Simulation summary

o-hafnium oxide (Pca2₁, no. 29), Ti_{Hf} center, N↑ − N↓ equivalent to 1 μB at q = +1 and 0 μB at q = 0 by DD-r²SCAN (remark: the same atoms are lower as another defect; such values missed their lab check) -> vertical emission energy if radiative (electron capture at charge +1) 4.56 eV, vertical photoionization energy (hole release from charge +1) 2.32 eV